## Y5GaSiS3 (Cm), (301) surface
r2SCAN results
surface energy γ: 0.80 J/m2

## Cr5B3 (I4/mcm), (103) surface, no spin
r2SCAN results
surface energy γ: 3.77 J/m2

## Ac3O4 (I-43d), (211) surface
r2SCAN results
surface energy γ: 0.10 J/m2

## Pd2HfGa (P63/mmc), (11-21) surface
PBEsol results
surface energy γ: 1.86 J/m2

## hexagonal Ba13Ta16O48(10-11) surface (P-6m2)
r2SCAN results
surface energy γ: 0.96 J/m2

## hexagonal K2Ca3Pt9P7(12-31) surface (P-6), different surface termination
r2SCAN+rVV10 results
surface energy γ: 0.88 J/m2

## monoclinic Sb2SeS2(100) surface (C2/m)
r2SCAN+rVV10 results
surface energy γ: 0.17 J/m2

## cubic La3GeN(110) surface (Pm-3m)
r2SCAN results
surface energy γ: 0.86 J/m2

## orthorhombic YScS3(001) surface (Pnma)
r2SCAN results
surface energy γ: 0.86 J/m2

## pyrochlore Lu2Ti2O7(111) surface
r2SCAN results
remark: may be polar
surface energy γ: 1.54 J/m2

## monoclinic CuGaAlO2(PO4) (Cc), (021) surface
r2SCAN results
surface energy γ: 0.72 J/m2

## Y3GeC (Pnma), (101) surface
PBEsol results
surface energy γ: 1.13 J/m2

## monoclinic Li3Zn4NbS8(110) surface (P2)
r2SCAN results
surface energy γ: 0.43 J/m2

## enargite Cu3AsS4(210) surface
r2SCAN results
surface energy γ: 0.30 J/m2

## L12 Pt3Sn(110) surface (Pm-3m)
r2SCAN results
surface energy γ: 1.61 J/m2

## rhombohedral Co3Al3Si(11-23) surface (R-3m)
r2SCAN results
surface energy γ: 1.97 J/m2

## tetragonal Ge(CN2)2(101) surface (P-4n2)
r2SCAN results
surface energy γ: 0.20 J/m2

## hexagonal MgPt2Si(20-23) surface (P6_3/mmc)
r2SCAN results
surface energy γ: 1.46 J/m2

## monoclinic Pd5S2(310) surface (C2/c)
RPBE results
remark: perhaps lowered by a distortion
surface energy γ: 0.35 J/m2

## trigonal Ta7N9(10-12) surface (P321)
r2SCAN results
surface energy γ: 2.17 J/m2

## Sc4ZrN5 (I4/m), (310) surface
r2SCAN results
surface energy γ: 1.44 J/m2

## tetragonal Ti2WO(112) surface (P4/nmm)
r2SCAN results
remark: perhaps lowered by a distortion
surface energy γ: 2.55 J/m2

## ScWN3 (R3c), (10-10) surface
r2SCAN results
surface energy γ: 1.75 J/m2

## tetragonal CaTb2S4(100) surface (I-42d)
r2SCAN results
surface energy γ: 0.81 J/m2